DFT results

| Crystal | Case | Functional | N$_{gauche}$ in the tails [per cell] | Average number of bonds formed with the substrate [per molecule] | Average adsorbate–substrate bond length d(S–Ni) [Å] | d(S_mol–Al_surf) [Å] |
|---|---|---|---|---|---|---|
| uncoated NiAl(110) substrate | ordered monolayer of the thiol C12H23F3S (R-SH → RS* + ½ H2, R = 12,12,12-trifluorododecyl), 4.33 molecules per nm², 1 per cell | rev-vdW-DF2 | 0 | 3 | 2.26 | 2.73 |